hexagonal LiHg<sub>5</sub> (space group P-62m, No. 189) | anisotropic Eliashberg theory in PBEsol | critical temperature within the anisotropic Migdal–Eliashberg formalism: 2.6 K
trigonal Pb<sub>2</sub>InTe<sub>3</sub> (space group P-3m1, No. 164) | anisotropic Eliashberg theory in PBEsol | critical temperature within the anisotropic Migdal–Eliashberg formalism: 4.5 K